{"formula": "Hf2InC", "sg": "R3m", "case": "Ti substituting for Hf (site 1 of 2), 1 in 14", "xc": "DFT-r2SCAN", "density of states within about 0.4 eV of the Fermi level [states/eV per atom]": 0.279}
{"formula": "Ti4MnCu", "sg": "P4/mmm", "case": "neutral Ti vacancy (13-fold site), 24-atom cell", "xc": "DFT-r2SCAN", "density of states within about 0.4 eV of the Fermi level [states/eV per atom]": 0.954, "spin polarisation near the Fermi level [%]": -18.56, "net spin moment of the cell [μB]": 13.12, "largest spin moment on one atom [μB]": 3.125}
{"formula": "CoPd3", "sg": "I4/mmm", "case": "nickel replacing palladium (NiPd) (site 2 of 2), on 1 of 24 sublattice sites", "xc": "DFT-PBEsol", "density of states within about 0.4 eV of the Fermi level [states/eV per atom]": 1.285, "spin polarisation near the Fermi level [%]": -53.45, "net spin moment of the cell [μB]": 23.44, "largest spin moment on one atom [μB]": 2.076}
{"formula": "Zr5Ti3N8", "sg": "P2/m", "case": "neutral titanium vacancy defect (VTi) (site 3 of 3), simulation box of 32 atoms", "xc": "DFT-r2SCAN", "density of states within about 0.4 eV of the Fermi level [states/eV per atom]": 0.324}